First-principles data

hexagonal GaO3Y in P63cm, rhenium incorporated on the gallium sublattice, on 1 of 6 sublattice sites; PBEsol (remark: doubtful: the moment doesn't fit the electron count, so bands are partly filled on this k-mesh); net spin magnetisation per cell: 3.5 μ_B; maximum local spin moment: 1.665 μ_B
alpha-cristobalite GeO2 in P41212, nickel incorporated on the germanium sublattice, on 1 of 8 sublattice sites; r²SCAN; net spin magnetisation per cell: 4 μ_B; maximum local spin moment: 2.096 μ_B
AsCoO4 in Pnc2, tin incorporated on the arsenic sublattice, on 1 of 4 sublattice sites; r²SCAN; net spin magnetisation per cell: 1 μ_B; maximum local spin moment: 0.593 μ_B
monoclinic GaTe in C2/m, Ni substituting for Ga (site 1 of 3), 1 in 18; HSE06+D3(BJ) (remark: doubtful); net spin magnetisation per cell: 1 μ_B
Y2HfO5 (yttrium hafnium oxide) in C2/c, indium incorporated on the hafnium sublattice, on 1 of 4 sublattice sites; PBEsol; net spin magnetisation per cell: 1 μ_B; maximum local spin moment: 0.097 μ_B
hexagonal perovskite Ba5O15Ta4, tin incorporated on the tantalum sublattice (3-fold site), on 1 of 4 sublattice sites; r2SCAN-L; net spin magnetisation per cell: 1 μ_B; maximum local spin moment: 0.284 μ_B
PbReF6 (lead rhenium fluoride) in R-3, neutral native rhenium interstitial, 32-site supercell; LDA; net spin magnetisation per cell: 9 μ_B; maximum local spin moment: 2.264 μ_B
CaMgGe in P31m, neutral Ge vacancy (next to 3 Ca and 6 Mg), 27-atom cell; r2SCAN+rVV10 (remark: doubtful: the moment doesn't fit the electron count, so bands are partly filled on this k-mesh); net spin magnetisation per cell: 0.518 μ_B; maximum local spin moment: 0.030 μ_B
MnV2O4 in I41/amd, Cr substituting for Mn, 1 in 4; HSE06 (remark: not the ground state); net spin magnetisation per cell: 35 μ_B; maximum local spin moment: 4.538 μ_B
Na2Al2SSe3 in C2, Sn substituting for Al, 1 in 8; PBEsol; net spin magnetisation per cell: 0.998 μ_B; maximum local spin moment: 0.180 μ_B
TlPbBr3 in Cmcm, Se substituting for Br (2-fold site), 1 in 18; r²SCAN; net spin magnetisation per cell: 1 μ_B; maximum local spin moment: 0.746 μ_B
CMgN2 in R-3m, tantalum incorporated on the magnesium sublattice, on 1 of 16 sublattice sites; SCAN; net spin magnetisation per cell: 3.002 μ_B; maximum local spin moment: 1.791 μ_B
YLuSc2O6 (yttrium lutetium scandium oxide) in R3, neutral scandium vacancy (site 2 of 2), 40-site supercell; r2SCAN+D3(BJ); net spin magnetisation per cell: 3 μ_B; maximum local spin moment: 0.621 μ_B
MgAl2Se4 (magnesium aluminum selenide) in P-42m, arsenic incorporated on the selenium sublattice, on 1 of 16 sublattice sites; r2SCAN+D4; net spin magnetisation per cell: 1 μ_B; maximum local spin moment: 0.420 μ_B
CrMgO7P2 in C2, neutral oxygen vacancy (site 4 of 4), 33-site supercell; TASK; net spin magnetisation per cell: 12 μ_B; maximum local spin moment: 3.890 μ_B
Na2TlInS4 (sodium thallium indium sulfide) in P2/m, neutral sodium vacancy (site 2 of 2), 32-site supercell; N12; net spin magnetisation per cell: 0.962 μ_B; maximum local spin moment: 0.057 μ_B
Cs2NiAs2 (cesium nickel arsenide) in C2/c, selenium incorporated on the arsenic sublattice, on 1 of 12 sublattice sites; HLE17; net spin magnetisation per cell: 1.002 μ_B; maximum local spin moment: 0.333 μ_B
InAl5Sb6 (indium aluminum antimonide) in Pm, neutral antimony vacancy (site 6 of 6), 48-site supercell; PBEsol (remark: doubtful); net spin magnetisation per cell: 0.250 μ_B; maximum local spin moment: 0.029 μ_B
F4Ge2O in Cc, neutral fluorine vacancy (site 1 of 4), 28-site supercell; rVV10; net spin magnetisation per cell: 1 μ_B
InGa3Al4Se8 (indium gallium aluminum selenide) in P3m1, neutral gallium-on-selenium antisite defect (site 5 of 8), 48-site supercell; rVV10 (remark: doubtful: the moment doesn't fit the electron count, so bands are partly filled on this k-mesh); net spin magnetisation per cell: 0.750 μ_B; maximum local spin moment: 0.106 μ_B
O2Si in P6322, beryllium incorporated on the silicon sublattice, on 1 of 12 sublattice sites; PBEsol; net spin magnetisation per cell: 2 μ_B
RaCo2F6 (radium cobalt fluoride) in P-31m, neutral lithium interstitial, 27-site supercell; TASK; net spin magnetisation per cell: 17 μ_B; maximum local spin moment: 2.672 μ_B
InGa4AlSb6 in P2, neutral Sb vacancy (next to 4 Ga), 24-atom cell; r²SCAN (remark: doubtful); net spin magnetisation per cell: 0.250 μ_B; maximum local spin moment: 0.023 μ_B
RbKZnGe in Amm2, neutral K interstitial, 32-atom cell; r²SCAN (remark: doubtful); net spin magnetisation per cell: 0.237 μ_B; maximum local spin moment: 0.013 μ_B